Simulation summary

PBE run on lanthanum niobate (P21/c) finished: formation energy = -3.07 eV/atom
WC run on Hf3N6Nb2Zr (P-3m1) finished: formation energy = -1.93 eV/atom
vdW-DF2 run on CsOSeTi (Pmm2) (remark: doubtful: it includes the strain energy of another functional's geometry) finished: formation energy = -1.82 eV/atom
PET-MAD-S 1.6 (machine-learned potential) run on TiSi (Pm-3m) finished: formation energy = -0.34 eV/atom; vs lab value: TiSi (Pnma): formation enthalpy = -164.6 kJ/mol (298 K)
WC run on β-NaFeO2-type zinc germanium nitride (remark: doubtful: it includes the strain energy of another functional's geometry) finished: formation energy = -0.28 eV/atom
PBE run on B3Co4Ni3Pr2 (P6/mmm) finished: formation energy = -0.28 eV/atom
PBE+U run on Ca2CrO6Ti (I4/mmm) finished: formation energy = -3.04 eV/atom
SevenNet-l3i5 (machine-learned potential) run on EuNaTl2 (P4/mmm) finished: formation energy = -0.27 eV/atom
PBE+U run on Al5Lu3O14V (P321) finished: formation energy = -3.50 eV/atom
PBEsol run on Co5Fe2Pt3 (P3m1) finished: formation energy = 0.11 eV/atom
PBEsol+D3(BJ) run on BiSbSe3 (Cm) (remark: doubtful: it includes the strain energy of another functional's geometry) finished: formation energy = -0.26 eV/atom
LDA run on B11 AgZr (P4/nmm) finished: formation energy = -0.17 eV/atom
PET-OMat-S (machine-learned potential) run on P2PbRu (R3m) finished: formation energy = 0.05 eV/atom
PBE run on NbO6SbSr2 (Pmm2) (remark: doubtful: it includes the strain energy of another functional's geometry) finished: formation energy = -2.30 eV/atom
LDA run on As3Ga7N3Sb (R3m) finished: formation energy = -0.11 eV/atom
PBEsol run on AuCuO8Re2 (I-4) finished: formation energy = -1.09 eV/atom
MACE-MPA-0 (machine-learned potential) run on titanium dioxide (P6222) finished: formation energy = -3.17 eV/atom; vs lab value: TiO2 (phase not stated): formation enthalpy = -944.7 kJ/mol (298 K)
PBEsol run on TiZn2 (Fd-3m) finished: formation energy = -0.22 eV/atom
PET-OMAD-S (machine-learned potential) run on MoSe4Sn (P-6m2) (remark: doubtful: it includes the strain energy of another functional's geometry) finished: formation energy = -0.32 eV/atom
PBEsol run on Al2LaLuO6 (I-42m) finished: formation energy = -3.42 eV/atom
PET-OMAD-S+D3(BJ) (machine-learned potential) run on ordered InAs0.6Sb0.4 (C2) finished: formation energy = -0.06 eV/atom
PBE run on Hf4MnSb (P4/mcc) finished: formation energy = -0.26 eV/atom
r²SCAN run on FeLuO4Zn (R3m) (remark: doubtful: it includes the strain energy of another functional's geometry) finished: formation energy = -2.39 eV/atom
PBE run on Co2IN (P-4m2) finished: formation energy = 0.50 eV/atom